Simulation summary

TiSnPtSe₆ [#149] / DFT-HSE06 / theoretical energy gap: 0.82 eV
SrIn₂SnO₆ [#148] / DFT-PBEsol / formation energy from the elements: -1.94 eV/atom
Sr4NiAu [P4/mmm] / DFT-HSE06 / lowest optical phonon frequency at Γ (imaginary shown as negative): 11.27 1/cm
NbMo₂C [#63] / DFT-HSE06 / V/N: 13.1 Å³ per atom
AcScTeO₆ [#149], -1% strain applied along the [0001] axis / DFT-PBEsol / ΔE vs. the undeformed cell: 0.575 meV atom⁻¹ / stress along the uniaxial loading direction (positive for tension): -1.055 GPa
MgHgTe₂ [#115], (001)-plane biaxial strain: +0.5% / LDA (VWN) / theoretical energy gap: 0.43 eV
Zr₃Ti₂NbN₆ [#156] / DFT (LDA) / density of states within about 0.4 eV of the Fermi energy: 0.392 states/eV per atom
MoRu₃Si₄ [#146] / SevenNet-l3i5 (machine-learned potential) / incompressibility: 151 GPa
K₄GaI₅ [#79] / MACE-MPA-0 (machine-learned potential) / single-crystal elastic constant C44: 3.92 GPa / ν_H: 0.278 / v_L (polycrystal): 2.418 km/s / polycrystalline shear wave velocity: 1.340 km/s / Debye temperature derived from elastic moduli: 125.0 K
CsAgSnCl6 [P312] / DFT-PBEsol / incompressibility: 14 GPa
W₂IrRh [#123] / PET-OMat-S (machine-learned potential) / incompressibility: 307 GPa
AgBiOSe [#129], under biaxial strain of +3% in the (110) plane, other dimensions fixed / DFT-PBEsol / lowest optical phonon frequency at Γ (imaginary shown as negative): -31.44 1/cm